Within DFT-PBEsol, a neutral Bi vacancy (site 2 of 4) in Bi2Se (space group P-3m1) (36-atom cell, Se-rich) is found to have a formation energy of 1.4 eV.
Within DFT-PBEsol, a (001)-cut slab of YS (about 11 Å thick, with Sc for the outermost Y) is found to have a density of states within about 0.2 eV of the Fermi level of 0.668 states/eV per atom.
Within DFT-PBE, an atomically thin sheet of Cu₄S₃O (remark: doubtful: it includes the strain energy of another functional's geometry) is found to have an energy of mixing from CuO and CuS as such sheets of 45.26 meV/atom.
SnO2 (space group P3121) was studied in PBE0@PBE, where its calculated smallest direct gap equals 4.019 eV. When SnO2 (P42/mnm) is measured, the band gap is 3.6 eV (n-type).